DFT results

Calculations on interstitial Au in alpha-quartz SiO2 (P3221) (net spin 1 μB at charge +2 and 0 μB at charge +1) with HISS (remark: this method missed its lab check) yield a transition level ε(2+/+) measured from the VBM of 1.31 eV and a transition level ε(2+/+) measured down from the CBM of 7.67 eV.
Calculations on Sb on Mo's site in free-standing monolayer 2H-MoTe2 with HSE06 (remark: such values missed their lab check) yield a transition level ε(2+/+) measured from the VBM of -0.35 eV, a transition level ε(2+/+) measured down from the CBM of 1.92 eV, a charge-state transition energy E(+2/+1) on the absolute vacuum scale of -5.57 eV, a transition level ε(+/0) measured from the VBM of 0.17 eV, a transition level ε(+/0) measured down from the CBM of 1.40 eV and a charge-state transition energy E(+1/0) on the absolute vacuum scale of -5.04 eV.
Calculations on Re on Hf's site beside a vacancy of S in free-standing monolayer 1T-HfS2 with r2SCAN+rVV10 (remark: such values missed their lab check) yield a transition level ε(0/-) measured from the VBM of 1.43 eV, a transition level ε(0/-) measured down from the CBM of 0.19 eV and a charge-state transition energy E(0/-1) on the absolute vacuum scale of -5.28 eV.
With r2SCAN+rVV10, we obtain for Mn substituting for W in free-standing monolayer 2H-WSe₂ (remark: such values missed their lab check) a transition level ε(-/2-) measured from the VBM of 2.17 eV, a transition level ε(-/2-) measured down from the CBM of -0.46 eV and a charge-state transition energy E(-1/-2) on the absolute vacuum scale of -3.18 eV.
With dielectric-dependent range-separated hybrid r2SCAN, we obtain for Ag substituting for W in free-standing monolayer 2H-WS₂ (remark: a charge is only barely stable; such values missed their lab check) a transition level ε(-/2-) measured from the VBM of 2.89 eV, a transition level ε(-/2-) measured down from the CBM of 0.04 eV and a charge-state transition energy E(-1/-2) on the absolute vacuum scale of -3.54 eV.
Calculations on Sb on Ga's site in wurtzite GaN (P63mc) (net spin 1 μB at charge +1 and 0 μB at charge 0) with HISS (remark: this method missed its lab check) yield a transition level ε(+/0) measured from the VBM of 3.13 eV and a transition level ε(+/0) measured down from the CBM of 0.93 eV.
Calculations on free-standing single layer of 1T-SnSe₂ with one adsorbed selenium atom with r2SCAN+rVV10 + spin-orbit coupling (remark: such values missed their lab check) yield a transition level ε(2+/0) measured from the VBM of 0.07 eV, a transition level ε(2+/0) measured down from the CBM of 1.01 eV and a charge-state transition energy E(+2/0) on the absolute vacuum scale of -6.23 eV.
With HSE06, we obtain for an indium–oxygen divacancy in IGZO (P2/m) (with its cations ordered, on the In site with 6 O neighbours at a mean 2.19 Å and the O site with 3 In + 1 Zn neighbours at a mean 2.12 Å, net spin 1 μB at charge 0 and 0 μB at charge -1) a transition level ε(0/-) measured from the VBM of 1.11 eV and a transition level ε(0/-) measured down from the CBM of 1.91 eV.
With dielectric-dependent range-separated hybrid r2SCAN, we obtain for C_S in free-standing monolayer 1T-SnS₂ (remark: such values missed their lab check) a transition level ε(0/-) measured from the VBM of 2.19 eV, a transition level ε(0/-) measured down from the CBM of 1.39 eV and a charge-state transition energy E(0/-1) on the absolute vacuum scale of -5.83 eV.
Calculations on a H interstitial in anatase titanium dioxide (I4₁/amd) with r2SCAN with HSE06 band edges + a hydrogenic model with r2SCAN's band mass (remark: the host's gap is unsure) yield a transition level ε(+/0) measured from the VBM of 3.63 eV and a transition level ε(+/0) measured down from the CBM of 0.00 eV.
With DD-RSH-CAM, we obtain for a Zr atom occupying a Si lattice site in β-silicon nitride (remark: less sure for a partly filled d or f shell; the carriers may be the host's own; a charge may not be stable) a transition level ε(2-/4-) measured from the VBM of 6.21 eV and a transition level ε(2-/4-) measured down from the CBM of 0.67 eV.
Calculations on a W atom occupying a Ga lattice site in zinc blende gallium arsenide (F4̄3m) with G0W0@r2SCAN + r2SCAN relaxation energies (remark: spin-orbit coupling matters here, and is left out; less sure for a partly filled d or f shell; not converged with the cell's size; not checked against measurements) yield a transition level ε(0/-) measured from the VBM of 1.35 eV.